First-principles data

At the r²SCAN level, Cr3NbTi2N6 [P3m1] shows a DOS near EF (about ±0.4 eV) of 0.262 states/eV per atom, a spin polarization ratio near the Fermi energy of -28.60 % and a max. atomic spin moment ms of 2.532 Bohr magnetons. At the HSE12s level, Pt_Ni in monoclinic Ru₂NiCuAl₄ [Cm] (1 in 4) shows a DOS near EF (about ±0.4 eV) of 0.222 states/eV per atom. At the MS-PBEl level, beta1-Cu3Al [Fm-3m] shows a DOS near EF (about ±0.4 eV) of 0.269 states/eV per atom. At the HSE12 level, neutral Sc_La in cubic LaScGa₂ [Fm3̄m] (32-atom cell) shows a DOS near EF (about ±0.4 eV) of 0.394 states/eV per atom. At the HISS level, a neutral In vacancy in InGa3AsSb3 [Cm] (32-atom cell) shows a DOS near EF (about ±0.4 eV) of 0.306 states/eV per atom. According to r²SCAN, Li_Ga in monoclinic Ca₂GaAl₂ [C2/m] (1 in 6) has a DOS near EF (about ±0.4 eV) of 0.477 states/eV per atom. According to MS-PBEl, neutral Hᵢ in tetragonal Fe₈Al [I4/mmm] (27-atom cell) has a DOS near EF (about ±0.4 eV) of 0.761 states/eV per atom, a spin polarization ratio near the Fermi energy of -28.75 %, a cell spin magnetic moment of 58.23 Bohr magnetons and a max. atomic spin moment ms of 2.537 Bohr magnetons. According to GGA-PBEsol, tetragonal RhPt₃Zn₄ [P4/mmm] has a DOS near EF (about ±0.4 eV) of 0.255 states/eV per atom, a Hill shear modulus of 57.72 GPa, a Hill Young's modulus EH of 158.3 GPa, an elastic stiffness constant C11 of 321.3 GPa, an elastic stiffness constant C12 of 107.8 GPa and an elastic stiffness constant C13 of 186.2 GPa.